DFT results

NaLuS<sub>2</sub> (R-3m) was studied in HSE, where its calculated E<sub>gap</sub> equals 3.30 eV. Within r2SCAN+rVV10, W<sub>2</sub>OsB<sub>2</sub> (Pnnm) is found to have a calculated E<sub>gap</sub> of 0.00 eV.